DFT results

LAK gives a neutral Hf vacancy (next to 2 Hf, 10 Si and 2 Ta) in Hf3TaSi8 (C222) (24-atom cell, from the pure elements) (remark: doubtful: it includes the strain energy of another functional's geometry) an E_form of 4.11 eV.

r²SCAN gives the neutral zinc vacancy (VZn) (site 2 of 4) in Zn7MgO8 (Amm2, no. 38) (32-atom cell, from the pure elements) an E_form of 6.07 eV.

PET-OMAD-S (machine-learned potential) predicts that the neutral germanium vacancy (VGe) in PdPt3GeSi3 (Pm, no. 6) (32-atom cell, from the pure elements) has an E_form of 0.96 eV.

GGA-PBEsol predicts that a neutral Sb interstitial in Ga7PAs5Sb (Cm) (42-atom cell, from the pure elements) has an E_form of 3.12 eV.

SevenNet-0+D3(BJ) (machine-learned potential) predicts that the neutral fluorine vacancy (VF) in cubic cadmium fluoride (24-atom cell, Cd-rich) has an E_form of -0.08 eV.

GGA-PBEsol predicts that a neutral lithium-on-zinc antisite (LiZn) in Zn4Li4As3P (P-43m, no. 215) (24-atom cell, from the pure elements) has an E_form of -0.15 eV.

r²SCAN gives neutral interstitial hydrogen (H_i) in manganese diboride (P6/mmm, no. 191) (24-atom cell, B-rich) (remark: doubtful: it includes the strain energy of another functional's geometry) an E_form of 2.63 eV.

GGA-PBE predicts that the neutral phosphorus vacancy (VP) (site 4 of 6) in Al2Ga3InP6 (P3m1, no. 156) (36-atom cell, from the pure elements) has an E_form of 3.48 eV.